Computed values

| compound | symmetry | case | functional | remark | E_surf [J/m^2] |
|---|---|---|---|---|---|
| lanthanum hexaboride (LaB6) | Pm-3m, No. 221 | (111) face, 9.5 Å film | LDA | doubtful: it includes the strain energy of another functional's geometry | 1.90 |